With r²SCAN+rVV10, we obtain for the reaction Ga(CH3)2* → GaCH3* + CH3* (decomposition of an adsorbed fragment; the group's CH3 moves to a surface In atom that is bonded to its site, and its Ga atom bonds to a surface As atom that is two bonds from its site) at two bonded surface atoms (In-CH3 and As-Ga(CH3)2) on otherwise adsorbate-free InAs(110) surface (1.57 nm² surface cell) (remark: this method missed its lab check on barriers) a barrier height of 1.00 eV and a backward reaction barrier of 0.42 eV.
With HSE06 ΔSCF on r²SCAN+rVV10 geometries, we obtain for a C atom (in C4F5; bonded to F and 2 C, and to O of the surface) of reacted hexafluorobutadiene (split into F (on Ga) and C4F5 (on Ga and O)) on bare β-Ga2O3 (010) surface (surface coverage 0.73 nm⁻²) (remark: its lab check passed, but had no case like this; the surface is metastable, as it has a lower form; other products may be lower) a C 1s core-level binding energy (CLBE, from the surface's pre-adsorption vacuum level, aligned to one measured peak) of 294.43 eV.
Calculations on the etch step (*O)2SiF2 + HF(g) + NH3(g) → (*O)SiF3 + *OH + NH3(g) (HF breaking the Si-O back bond, with NH3 as the proton's relay; once the site has reacted with 1 HF) on SiO2(101) (α-cristobalite, 4.9 F/nm²) (1.63 nm² surface cell) with HSE06-D3(BJ)//r²SCAN+rVV10 (remark: r2SCAN+rVV10 missed its lab check on barriers; a barrierless path may exist; a higher saddle may lie on the way; the saddle covers only a later part of the step; the saddle covers only part of the step) yield a reverse barrier from the adsorbed products of 0.18 eV.
Calculations on N2(ads) on Ir(111) (1.9 CH3C5H4/nm² preadsorbed) (surface cell area 1.61 nm²) with rev-vdW-DF2 (remark: this method missed its lab check on clean surfaces) yield an E_ads (negative if bound) of -0.57 eV.
With HSE06 on r²SCAN geometries, we obtain for an O atom (bonded to 3 In and 1 Zn; 2.47 Å from the defect) at an O vacancy (charge +2; the missing O was bonded to 4 In; nearest metals In at 2.3 Å, In at 2.5 Å, In at 2.7 Å, In at 2.8 Å and Zn at 3.1 Å) in amorphous In-Zn-O with In:Zn = 1:1 (remark: such values missed their lab check; a learned potential made the glass; includes a lasting rearrangement of the glass) a C_Q(¹⁷O) of 2.82 MHz.
With rev-vdW-DF2, we obtain for the reaction cyclo[C(C)CHCHCHCH]* → CHCHC(C)CHCH* on Si-terminated HfSi(210) (axes b < c < a) a C–C separation in the transition state of the bond undergoing scission of 2.21 Å, an imaginary frequency of the transition state (magnitude, rigid slab) of 376 cm⁻¹, a net QTAIM charge on the adsorbate in the transition state of -3.23 e and a change in forward activation energy on including zero-point energy of -0.18 eV.
Calculations on an O atom (bonded to 1 In and 2 Ga; 2.84 Å from the defect) at interstitial H (charge -1; as H on metal; nearest metals Ga at 1.8 Å, In at 1.9 Å, Ga at 3.1 Å, Ga at 3.3 Å and Ga at 3.3 Å) in a-InGaZnO (In:Ga:Zn = 1:3:2) with r2SCAN meta-GGA (remark: such values missed their lab check; a learned potential made the glass; usually not the lowest form at this charge; includes a lasting rearrangement of the glass) yield a C_Q(¹⁷O) of 3.97 MHz and a quadrupolar asymmetry parameter η_Q of 0.17.
With RPBE, we obtain for Mn at the coincidence interface of Ir(111) with Si-terminated 3C-SiC(111) (one solute atom per 0.77 nm², matched at 4:3 surface cells, rotated by 30°, SiC strained by 1.9% and 1.9%) (remark: the same calculation in r2SCAN missed its lab check; an idealized interface, with no sites tried inside the SiC; the conductor would break within itself first; includes a transfer of charge that parted faces wouldn't have) a change in ideal work of separation per segregant atom, Rice-Wang thermodynamic model, segregant on the SiC fracture surface (negative if embrittling) of 0.87 eV.
Calculations on polar orthorhombic (Pca21) HfO2 with Ca on 3.12% of the cation sites and Nb on 6.25% of the cation sites (stress-free, single Hf29Nb2CaO64 special quasirandom structure, collective polarization reversal through the Pbcm intermediate with oxygen crossing the cation planes) with HSE06 on r²SCAN+rVV10 geometries (remark: not checked against measurements) yield a barrier height for polarization switching of 187.6 meV per formula unit.
With RPBE//rev-vdW-DF2, we obtain for MoH2(EtCp)2 adsorbed on Mo(110) precovered with 9.1 CO per nm² (1.75 nm² cell) (remark: the same calculation in rev-vdW-DF2 missed its lab check on clean surfaces; an adsorbate's ring lies on the surface, and has nearly left its metal; an adsorbed state may be short-lived) an E_ads (negative if bound) of 1.32 eV.
With harmonic transition-state theory on optB88-vdW//rev-vdW-DF2, we obtain for the reaction Ti(N(CH3)2)2Cl2* → Ti(N(CH3)2)2Cl* + Cl* on Si-terminated C54-TiSi2(111) precovered with 5.1 I per nm² (surface cell area 1.36 nm²) (remark: the same calculation in rev-vdW-DF2 missed its lab check on clean surfaces' barriers; the barrier may be too high, as the path starts above the reactants' lowest state; the layer rearranges into a higher form than its reference, and a lower one may exist; may be too fast, as any rise to the separated fragments isn't counted) a log10 k_fwd (s⁻¹) at 200 °C of 8.1, a log10 k_fwd (s⁻¹) at 300 °C of 8.8 and a log10 k_fwd (s⁻¹) at 400 °C of 9.3.
With HSE06 hybrid DFT, we obtain for an O vacancy with added 2 F near the interface of SiO2 on the polar faces of 4H-SiC (model 3) (a-SiO2, 0.8 Å from interface 1 with the Si-terminated (0001) face of 4H-SiC) (remark: one site in one model; not checked against measurements) a passivation energy gain relative to 2 free F atoms (positive = bound), for charge 0 both with and without the added atoms of 9.81 eV, a binding energy (positive if bound) relative to 2 free F atoms (Fermi level at the VBM of 4H-SiC) of 9.81 eV, a binding energy (positive if bound) relative to 2 free F atoms (Fermi level at mid-gap of 4H-SiC) of 9.81 eV and a binding energy (positive if bound) relative to 2 free F atoms (Fermi level at the CBM of 4H-SiC) of 9.81 eV.